Compound & Space group & System & Method & Remark & Result \\
\hline
amorphous ZrO2 & - & reaction Zr-O + H2 → Zr-H + H-O of one molecule with one Zr-O bond, at one 2.07 Å bond picked for a low transition state, with the attacked Zr bonded to 6 O, and the leaving O to 3 Zr at angles of 126° and 129° to the bond & transition-state theory on r2SCAN+rVV10 & not checked against measurements; a learned potential made the glass; other bonds change too; the attacked bond doesn't fully break; a higher saddle may lie on the way; no tunnelling or back reaction & log10 of the prefactor in s⁻¹ (including the zero-point term, 25 °C) 13.9; log10 of the prefactor in s⁻¹ (including the zero-point term, 400 °C) 13.2; log10 of the prefactor in s⁻¹ (including the zero-point term, 900 °C) 12.9 \\
bare W(110) & - & reaction Hf(NEtMe)4 → C12H31HfN4* + H* (by C-H scission; Hf(NEtMe)4 = tetrakis(ethylmethylamido)hafnium) at a full inhibitor layer of trimethoxy(propyl)silane (bound by Si(nPr)(OMe)3 → SiC5H13O2* + CH2O* + ½ H2; 2.0 per nm²), 1.48 nm² cell & optB88-vdW//r2SCAN+rVV10 & not checked against measurements; an unconfirmed saddle; the inhibitors move aside, over an unknown barrier & transition-state energy (relative to the separated reactants) 0.28 eV; activation barrier (from the adsorbed state) 1.54 eV; shift of the transition-state energy by the inhibitor (inhibited less uninhibited surface, each at its best site) 3.00 eV \\
gas-phase dissociative ionization e⁻ + GaCl(OEt) → GaCl + OEt⁺ (rearranged) + 2 e⁻ & - & - & B2GP-PLYP-D3(BJ)//ωB97X-D3(BJ) & not checked against measurements & thermochemical threshold energy at 0 K 7.83 eV \\
gas-phase reaction Ir(hfac)(cod) → Ir(cod) + hfac & - & cod: 1,5-cyclooctadiene, hfac: hexafluoroacetylacetonato & a collision-limit estimate on ωB97M(2)//PBE0-D3(BJ) & not checked against measurements & log10 of an upper bound on the high-pressure rate constant in s⁻¹ (200 °C) -38.1; log10 of an upper bound on the high-pressure rate constant in s⁻¹ (300 °C) -27.5; log10 of an upper bound on the high-pressure rate constant in s⁻¹ (400 °C) -20.1 \\
initially bare bixbyite Y2O3(111), after adsorbing 0.5 HF per nm² & - & 1.94 nm² cell & HSE06//r2SCAN+rVV10 & - & highest occupied level of the slab's upper half (relative to vacuum) -6.33 eV; lowest unoccupied level of the slab's upper half (relative to vacuum) -1.65 eV \\
transition-state structure for B diffusing into the Mo(110) slab & - & between the most stable absorbed states of B at depths ≤ 2.15 Å and 2.15–4.3 Å, at 1.8 atoms/nm² & rev-vdW-DF2 & - & largest displacement of a host atom 1.46 Å; strain energy of the host lattice 3.09 eV \\
tetragonal Nb$_{5}$Ni$_{4}$P$_{4}$ (niobium nickel phosphide) & No. 87 & cell and coordinates from the r²SCAN meta-GGA & HSE & - & ballistic conductance per area (across the (001) plane) 0.342 ×10¹⁵ S/m²; ballistic conductance per area (across the (100) plane) 0.269 ×10¹⁵ S/m²; ballistic conductance per area (across the (110) plane) 0.276 ×10¹⁵ S/m²; ballistic conductance per area (across the (101) plane) 0.334 ×10¹⁵ S/m²; ballistic conductance per area (across the (111) plane) 0.326 ×10¹⁵ S/m² \\
the reaction Mo((CH3)3CN)2(CH3NCH2)(N(CH3)2)* → Mo((CH3)3CN)2(N(CH3)2)* + CH3NCH2* on Si-terminated hexagonal MoSi2(10-11) & - & - & RPBE//rev-vdW-DF2 & this method puts whole depositions too far uphill & reaction energy (each species adsorbed separately) -1.45 eV \\
the reactant complex of the gas-phase reaction HfI4 + cyclo[NHSiH2NHSiH2] → Hf(cyclo[NSiH2NHSiH2])I3 + HI & - & singlet; second reactant: a molecular model of a silazane ring of two Si; surface modeled: silicon nitride & ωB97X-D3(BJ) & - & Hf-I distance (bond that the reaction breaks) 2.70 Å; Hf-I Mayer bond order (bond that the reaction breaks) 1.09; H-N distance (bond that the reaction breaks) 1.02 Å; H-N Mayer bond order (bond that the reaction breaks) 0.89; Hf-N distance (bond that the reaction forms) 2.31 Å; Hf-N Mayer bond order (bond that the reaction forms) 0.44 \\
tetragonal Al$_{3}$V intermetallic & No. 139 & missing aluminum atom (Va$_{Al}$), Al3Ti-type structure & r2SCAN + transition-state theory with r2SCAN vibrations & this method missed its lab check on diffusion in compounds; uses lower magnetic states in which it wasn't relaxed & log10 of the defect's own diffusion coefficient in cm²/s at 300 °C (in the basal plane) -8.8 \\
aqueous [VO2(C3H4O4)(H2O)3]⁺ & - & distorted octahedral, singlet, ligand bound by 1 carboxyl O, protonated at carboxyl O ×2; ligand, in any protonation state: malonate & ωB97M-V/SMD//B3LYP-D4 with no outer waters & - & intrinsic atomic orbital charge on V 1.40 e; intrinsic atomic orbital charge on the malonate ligand 0.17 e; mean intrinsic atomic orbital charge per water ligand 0.18 e; mean intrinsic atomic orbital charge per oxo ligand -0.55 e; intrinsic atomic orbital charge on the most positive H 0.448 e \\
gaseous SnH2(tBu) & - & name: (tert-butyl)dihydridotin & binary-encounter-Bethe (BEB) theory on Hartree-Fock orbitals with an ωB97M-V threshold & not checked against measurements & electron-impact ionization rate coefficient (Maxwellian electrons, kT = 2 eV) 7.2e-16 m³/s; electron-impact ionization rate coefficient (Maxwellian electrons, kT = 3 eV) 4.5e-15 m³/s; electron-impact ionization rate coefficient (Maxwellian electrons, kT = 5 eV) 2.5e-14 m³/s; electron-impact ionization rate coefficient (Maxwellian electrons, kT = 10 eV) 1.2e-13 m³/s \\
α-quartz SiO2 & P3221 & interstitial Na, charge 0, spin 1/2, about C1 symmetry, nucleus: O with 2 Si at 1.60 to 1.61 Å, 3.73 Å from the atom with the most spin & r2SCAN on HSE06 geometries & this charge is never the stable one & quadrupole coupling eQVzz/h of ¹⁷O -5.27 MHz; net spin on the atom (in its Voronoi cell) 0.027 electrons \\
Hf in place of Al at the 180° domain wall on (10-10) in wurtzite AlN & - & the zigzag inversion boundary IDB*, at -2% biaxial strain across the polar axis, charge +1, one defect per 92 Å² of wall, wall moving held flat & r2SCAN on r2SCAN+rVV10 geometries & not checked against measurements; uncorrected for its images' field, which can attract the wall & barrier for the wall to step through the defect (easier direction) 3.479 eV; barrier for the wall to step through the defect (harder direction) 3.617 eV; highest overall climb for the wall to pass the defect (easier direction) 3.866 eV; highest overall climb for the wall to pass the defect (harder direction) 3.867 eV \\
gas-phase EI fragmentation pathway CFClI$_{2}$ + e⁻ → CClI$_{2}$ + F⁺ + 2e⁻ & - & - & r2SCAN-D4//ωB97X-D3(BJ) & - & thermochemical threshold energy at 0 K 21.72 eV \\
the gas-phase dissociative electron attachment e⁻ + Ge(O)Me2 → GeMe2⁻ + O & - & - & B2GP-PLYP-D3(BJ)//ωB97X-D3(BJ) & not checked against measurements & thermochemical threshold energy at 0 K 4.34 eV \\
gaseous ZnEt(OH) & - & name: ethyl(hydroxo)zinc & r2SCAN-D4//ωB97X-D3(BJ) & not checked against measurements; the ion is at best metastable & adiabatic electron affinity -0.10 eV; anion vertical detachment energy 0.48 eV \\
the reaction CH2C(CH2)NCHC* → CH2C(CH2)N* + CHC* on Si-terminated NiSi2(111) & - & - & harmonic transition-state theory on RPBE//rev-vdW-DF2 & - & log10 of the forward rate constant in s⁻¹ (200 °C) -0.5; log10 of the forward rate constant in s⁻¹ (300 °C) 2.1; log10 of the forward rate constant in s⁻¹ (400 °C) 3.9; log10 of the backward rate constant in s⁻¹ (300 °C, per site at unit coverages) 3.8 \\
single Ir atom on free-standing ML h-BN with an B-rich 5-7 tilt grain boundary (B-B bonds, misorientation 21.8°) & - & adsorption site on approach from below & r2SCAN+rVV10 & - & Bader charge of Ir -0.73 e; Hirshfeld moment of Ir 0.94 μB; net spin moment 1 μB; shortest Ir-B distance 1.97 Å \\
free-standing (001) slab of polar orthorhombic (Pca21) Hf$_{0.5}$Zr$_{0.5}$O$_{2}$ with 6 cation layers & - & polarization along c, alternating Hf and Zr planes, 1×2 supercell, 1 O²⁻ moved from the negative to the positive surface per 53 Å² cell & r2SCAN+rVV10 & not checked against measurements; it may have no barrier to the lower form; only metastable & mean bond length of O bound to 2 cations (at the polarization's negative face) 1.97 Å; mean Bader charge of O bound to 2 cations (at the polarization's negative face) -1.23 e; mean bond length of O bound to 3 cations (at the polarization's negative face) 2.15 Å; mean Bader charge of O bound to 3 cations (at the polarization's negative face) -1.35 e; mean bond length of O bound to 4 cations (at the polarization's negative face) 2.28 Å; mean Bader charge of O bound to 4 cations (at the polarization's negative face) -1.35 e \\
N2 adsorbed on Co/Si-terminated CoSi(100) precovered with 15.4 Si per nm² & - & 1.17 nm² cell & rev-vdW-DF2 & this method missed its lab check on clean surfaces; it binds differently on the clean surface & change in adsorption energy from the clean surface (positive if weaker) 0.87 eV \\
elementary step AlClF* → AlCl* + F* at the Al/Co-terminated (110) surface of CoAl & - & - & harmonic transition-state theory on r2SCAN+rVV10//rev-vdW-DF2 & the same calculation in rev-vdW-DF2 missed its lab check on barriers; the slab's lower magnetic state isn't used & log10 of the forward rate constant in s⁻¹ (200 °C) 5.2; log10 of the forward rate constant in s⁻¹ (300 °C) 6.5; log10 of the forward rate constant in s⁻¹ (400 °C) 7.4; log10 of the backward rate constant in s⁻¹ (300 °C, per site at unit coverages) 11.2 \\
H–Si(110) (every top-layer Si singly H-terminated) & - & reaction BuSH → SBu* + H* (by S-H scission, opening one of the surface's Si-Si bonds; BuSH = butanethiol), 1.25 nm² periodic slab, gas held at 10 Pa & transition-state theory on r2SCAN+rVV10 & this method missed its lab check on sticking probabilities; the product can fall back, so it assumes a further step that takes 1 s & log10 of the net rate per site in s⁻¹, ignoring competing reactions (150 °C) -17.1; log10 of the net rate per site in s⁻¹, ignoring competing reactions (250 °C) -14.0; log10 of the net rate per site in s⁻¹, ignoring competing reactions (350 °C) -12.1; log10 of the net rate per site in s⁻¹, ignoring competing reactions (450 °C) -11.9 \\
amorphous InGaZnO$_{4}$ (a-InGaZnO$_{4}$) & - & O atom (bonded to 3 In and 1 Zn; 2.39 Å from the defect) at interstitial H (charge -1; as H on metal; nearest metals Ga at 1.6 Å, In at 2.5 Å, In at 2.8 Å, In at 3.1 Å and Ga at 3.2 Å) & r²SCAN & such values missed their lab check; a learned potential made the glass; usually not the lowest form at this charge & quadrupole coupling C_Q of ¹⁷O -2.69 MHz; field-gradient asymmetry η 0.51 \\
C14 Laves phase KAu2 & P63/mmc & r2SCAN structure & LAK + Boltzmann transport with a constant relaxation time & the same calculation in r2SCAN missed its lab check on Hall coefficients for a constant mean free path & ordinary weak-field Hall coefficient at 295 K (negative if electron-like) (field along a) -1.38 ×10⁻¹⁰ m³/C; ordinary weak-field Hall coefficient at 295 K (negative if electron-like) (field along c) -2.03 ×10⁻¹⁰ m³/C; ordinary weak-field Hall coefficient at 295 K (negative if electron-like) (averaged over directions) -1.59 ×10⁻¹⁰ m³/C \\
gaseous LaO(OH) & - & name: hydroxooxolanthanum & ωB97M-V//ωB97X-D3(BJ) & - & change in the cation's energy on relaxing from the neutral's geometry -0.38 eV; change in the anion's energy on relaxing from the neutral's geometry 0.04 eV \\
amorphous In-Zn-O with In:Zn = 2:1 & - & O atom (neighbours Zn at 2.03 Å (which has 4 O), In at 2.16 Å (5 O), In at 2.21 Å (5 O), In at 2.47 Å (6 O); 2.4 Å from the defect) at interstitial H (charge -1; as H on metal; nearest metals In at 1.8 Å, In at 1.9 Å, Zn at 2.9 Å, In at 3.0 Å and Zn at 3.4 Å) & HSE06 on r2SCAN geometries & such values missed their lab check; a learned potential made the glass; usually not the lowest form at this charge; the sign means little, as η is near 1 & quadrupole coupling C_Q of ¹⁷O -2.80 MHz; field-gradient asymmetry η 0.94 \\
polar o-HfO$_{2}$ with 3.12% of the cations replaced by Sr and 1.56% of the O sites left vacant as compensation & - & (001) film, -2% biaxial strain, Hf$_{31}$SrO$_{63}$ SQS cell, single domain, axis 1 = long axis, axis 3 ∥ P (fluorite reference) & r²SCAN & not checked against measurements & elastic constant C11 443 GPa; elastic constant C22 396 GPa; elastic constant C33 418 GPa; elastic constant C23 145 GPa; elastic constant C13 137 GPa; elastic constant C12 189 GPa \\
the reaction Al(CH3CH(CH2)CH3)3* + TiCpCl3* → Al(CH3CH(CH2)CH3)3Cl* + TiCpCl2* on Al-terminated γ-TiAl(110) & - & - & optB88-vdW//rev-vdW-DF2 & the same calculation in rev-vdW-DF2 missed its lab check; the program warned about an electronic state; a lower minimum lies just before the saddle; only an estimate, as no saddle converged & activation barrier from the separately adsorbed reactants 0.37 eV \\
gaseous MoH5 & - & name: molybdenum pentahydride & ωB97X-D3(BJ) & - & Hirshfeld charge on the Mo atom 0.53 e; least positive Hirshfeld charge on one H atom -0.14 e; most positive Hirshfeld charge on one H atom -0.07 e; Hirshfeld spin population on the Mo atom 0.98; Hirshfeld spin population on each H atom 0.00 \\
tetragonal IrO$_{2}$ (iridium oxide) & No. 136 & rutile-type structure, in tension along [100], other stresses relaxed & RPBE & - & true tensile stress (at 15% tensile strain) 23.6 GPa; true tensile stress (at 17.5% tensile strain) 28.5 GPa; true tensile stress (at 20% tensile strain) 33.2 GPa; true tensile stress (at 22.5% tensile strain) 37.4 GPa; true tensile stress (at 25% tensile strain) 40.4 GPa; true tensile stress (at 27.5% tensile strain) 41.7 GPa \\
single Zr adatom on a free-standing h-BN monolayer containing a single B vacancy & - & - & RPBE on r2SCAN+rVV10 geometries & the same calculation in r2SCAN+rVV10 missed its lab check & binding energy (at its deepest site, against the free atom, positive if bound) 11.41 eV; energy relative to the free atom (at the transition state for passing through) -9.25 eV; energy relative to an adatom on the pristine sheet (at its deepest site) -10.95 eV; energy relative to an adatom on the pristine sheet (at the transition state for passing through) -8.79 eV \\